Computed values

hexagonal lanthanum oxysulphide by r²SCAN with independent particles and G0W0's gap, at long wavelengths -> long-wave birefringence by independent particles 0.014, long-wave refractive index by independent particles 2.07 [expt.: refractive index 2.2 (hexagonal, single crystal)]
thallium tetrafluoroaluminate (TlAlF4) (space group Cmcm) by HSE06 hybrid DFT -> calculated least direct gap 5.31 eV, density 5.57 g/cm³, energy above competing phases 8 meV/atom [expt.: TlAlF4 (tetragonal, P4/mmm): density 6.09 g/cm³]
AlBe2La (space group R3m) by DFT (PBEsol) -> density 4.30 g/cm³, states at Fermi level 0.48 per eV per atom
indium(III) borate (InBO3) (space group R32) by optB86b-vdW -> density 5.30 g/cm³, energy above competing phases 84 meV/atom
Zr3Se4 (space group Cmmm) by r2SCAN meta-GGA -> density 6.24 g/cm³, energy above competing phases 89 meV/atom, cohesive energy 5.37 eV/atom, states at Fermi level 0.57 per eV per atom
Ba2BrF5Pb (space group P4mm) by r²SCAN+rVV10 -> calculated least direct gap 5.08 eV
KMoNbO6 (space group Pmn21) by r2SCAN meta-GGA -> calculated band gap 1.54 eV
B2BeLiMo (space group I-4m2) by r2SCAN meta-GGA -> volume 8.7 Å³/atom